First-principles data

compound & symmetry & theory & result \\
\hline
CuPS3 & C222_1 & PBEsol, quasi-harmonic to first order & mean linear thermal expansion at 300 K by PBEsol 11.8 10⁻⁶/K; mean linear thermal expansion from 300 to 1000 K by PBEsol 12.9 10⁻⁶/K; mean Grüneisen parameter at 300 K by PBEsol 0.74; thermal pressure coefficient at 300 K by PBEsol 1.38 MPa/K \\
Al4CO4 & Cc & PBEsol, quasi-harmonic to first order & mean linear thermal expansion at 300 K by PBEsol 2.5 10⁻⁶/K; mean linear thermal expansion from 300 to 1000 K by PBEsol 4.4 10⁻⁶/K; mean Grüneisen parameter at 300 K by PBEsol 0.43 \\